DFT results

Formula; Case; Functional; Remark; Fraction of reflected electrons with conserved in-plane wavevector; Fraction of electrons reflected into a different band
hcp Ru(11-20) roughened by a half-monolayer strip of its own atoms between two straight steps; terrace width of about 14.1 Å, 120 Å² surface unit cell; DFT-r2SCAN; not checked against measurements; 0.38; 0.50